Simulation summary

| Formula | Case | Theory | Remark | Result |
|---|---|---|---|---|
| clean C54 TiSi₂(001) surface | surface Ti atom (bonded to 8 Si, and to Cl of the adsorbate; 0.1 Å above the adsorbate-free surface's top heavy atom; one of 2 alike) beside reacted MoCl5 (split into Cl3Mo (on Si and Ti) and 2 × Cl (on Ti)), coverage 0.64 per nm² | r²SCAN ΔSCF on r²SCAN+rVV10 geometries | its lab check passed, but had no case like this; the thin slab distorts; the surface is metastable, as it has a lower form; may be in another magnetic state; its calibration, in a metal, may not carry over; other products may be lower | BE(Ti 2p3/2) relative to the Fermi edge with single-line experimental calibration 454.07 eV |
| (0001)-oriented α-Al₂O₃ with its surface hydroxylated to 15.3 bridging OH per nm² | Ti atom (bonded to 4 O, and to O of the surface) of intact adsorbed Ti(OMe)4, coverage 0.73 per nm² | PBEsol ΔSCF on r²SCAN+rVV10 geometries | its lab check passed, but had no case like this; its calibration, in a metal, may not carry over; less sure, as electrons probably drifted into a level that the hole pulls down; less sure for a transition metal in a compound | Ti 2p3/2 core-level binding energy (CLBE, from the surface's pre-adsorption vacuum level, aligned to one measured peak) 461.69 eV |
| (010)-oriented monoclinic HfO₂ between two (001)-oriented TiN electrodes with O added at an areal density of 7.5 nm⁻² | Ti atom (bonded to 5 N at 2.02 to 2.17 Å and 1 O at 2.15 Å; bonded to the added O; 4.4 Å into the electrode from the electrode's other outer plane) at O on N's site (4.4 Å into the electrode from the electrode's outer plane) in a stack | PBEsol ΔSCF on r²SCAN geometries | atoms' shifts narrowly missed their lab check; one small model of the interface | Ti 2p3/2 XPS peak position in binding energy (EF = 0, calibrated to one measured peak) 455.72 eV; Ti 2p XPS chemical shift from the mean line of the electrode interior in the defect-free stack 0.14 eV; Ti 2p core-level shift in the initial-state approximation, relative to the average for atoms inside the electrode in the absence of the defect 0.19 eV; core-hole relaxation part of the Ti 2p chemical shift with respect to the average line inside the electrode in the pristine structure -0.05 eV |
| hydroxylated anatase TiO₂(001) surface (4.7 terminal OH/nm²) | surface Ti atom (bonded to 5 O, and to O of the adsorbate; 1.6 Å below the adsorbate-free surface's top heavy atom) beside the adsorbed product of the step O-Ti(NMe2)3* + O3 → O-Ti(NMe2)2(NMeCH2-OOOH)* (earlier: Ti(NMe2)4 binds at O-H and loses NMe2 as HNMe2), coverage 0.78 per nm² | PBEsol ΔSCF on r²SCAN+rVV10 geometries | its lab check passed, but had no case like this; the real surface's full reconstruction is left out; its calibration, in a metal, may not carry over; the product may have lower forms; less sure, as electrons probably drifted into a level that the hole pulls down; less sure for a transition metal in a compound | Ti 2p3/2 core-level binding energy (CLBE, from the surface's pre-adsorption vacuum level, aligned to one measured peak) 463.07 eV |
| bare Co(0001) slab | Ti atom (bonded to 4 Cl, and to Co of the surface) of intact adsorbed TiCl4, coverage 1.19 per nm² | r²SCAN ΔSCF on r²SCAN+rVV10 geometries | its lab check passed, but had no case like this; its calibration, in a metal, may not carry over; about the mean of a spin-split line; less sure for a transition metal in a compound | BE(Ti 2p3/2) relative to the Fermi edge with single-line experimental calibration 454.05 eV |